Calculated properties

Within r²SCAN, InGaAsSb (Pmm2) is found to have a minimum optical phonon frequency ω_min at the Γ point (imaginary modes negative) of 35.85 1/cm. SnHfSi2O8 (Cmm2) was studied in PBEsol, where its minimum optical phonon frequency ω_min at the Γ point (imaginary modes negative) equals 86.50 1/cm, its relative permittivity εr (electronic contribution, averaged over directions) equals 4.202 and its isotropically averaged refractive index n(λ → ∞) equals 2.050. Within PBEsol, Cd4Hg2S4TeSe (P1) (under biaxial strain of +4.5% in the (001) plane, other dimensions fixed) is found to have a minimum optical phonon frequency ω_min at the Γ point (imaginary modes negative) of 26.93 1/cm. Within PET-OMat-S (machine-learned potential), TiMo2Ga9 (Fmmm) (constrained to the TiMo2Al9 lattice) is found to have a minimum optical phonon frequency ω_min at the Γ point (imaginary modes negative) of -25.59 1/cm. NbCr3 (Immm) (constrained to the VCr3 lattice) was studied in HSE06, where its minimum optical phonon frequency ω_min at the Γ point (imaginary modes negative) equals 231.9 1/cm. Within PBEsol, LiNi2Si (Fm-3m) is found to have a minimum optical phonon frequency ω_min at the Γ point (imaginary modes negative) of 202.7 1/cm, an electron-phonon coupling constant λ of 0.267 and a 300 K electron mean free path of 13.95 nm. CdHg2ZnS4 (Cm) (-1.5% uniaxial strain along [100], other dimensions held) was studied in Stillinger-Weber (force field), where its minimum optical phonon frequency ω_min at the Γ point (imaginary modes negative) equals 62.85 1/cm. Within r2SCAN+D4, Cs3SbS3 (R3m) is found to have a minimum optical phonon frequency ω_min at the Γ point (imaginary modes negative) of 40.13 1/cm, a relative permittivity εr (electronic contribution, averaged over directions) of 3.773, an isotropically averaged refractive index n(λ → ∞) of 1.942 and a birefringence Δn (ne − no) of -0.107. Within HSE12, AcSCl (F-43m) (+1% biaxial strain in the (111) plane) is found to have a minimum optical phonon frequency ω_min at the Γ point (imaginary modes negative) of 147.4 1/cm. As2O2Se (I4/mmm) was studied in r²SCAN, where its minimum optical phonon frequency ω_min at the Γ point (imaginary modes negative) equals -253.2 1/cm. Within MACE-MPA-0+D3(BJ) (machine-learned potential), Cd2Zn3S3Se2 (Imm2) is found to have a minimum optical phonon frequency ω_min at the Γ point (imaginary modes negative) of 36.39 1/cm. Within PBEsol, La6IrO12 (R-3) (+2.4% uniaxial deformation along [0001], cell otherwise fixed) is found to have a minimum optical phonon frequency ω_min at the Γ point (imaginary modes negative) of 81.88 1/cm. In2SbBi (I-42d) was studied in MACE-MPA-0 (machine-learned potential), where its minimum optical phonon frequency ω_min at the Γ point (imaginary modes negative) equals 35.03 1/cm. CsLiTeO4 (F-43m) was studied in AM05, where its minimum optical phonon frequency ω_min at the Γ point (imaginary modes negative) equals -97.34 1/cm, its relative permittivity εr (electronic contribution, averaged over directions) equals 2.445, its isotropically averaged refractive index n(λ → ∞) equals 1.564 and its birefringence Δn (ne − no) equals 0.000. Y3AsBi2 (P-3m1) was studied in PBEsol, where its minimum optical phonon frequency ω_min at the Γ point (imaginary modes negative) equals 72.88 1/cm. Within PET-MAD-S 1.6 (machine-learned potential), In2Ga2NSb3 (P3m1) ([11-20], [0001] shear strain component = +2.4%) is found to have a minimum optical phonon frequency ω_min at the Γ point (imaginary modes negative) of 31.74 1/cm.